* monoclinic Sn2Hg4Se3Te3 (space group Cm): DFT (PBEsol) E_form -0.2 eV per atom
* tetragonal CuMnVF6 (space group P42nm): MS2 (remark: doubtful: it includes the strain energy of another functional's geometry) E_form -2.3 eV per atom
* PtNiAl3 (space group P3m1): DFT (PBEsol) E_form -0.8 eV per atom
* rhombohedral GeSnSSe (space group R3m): optB88-vdW E_form -0.4 eV per atom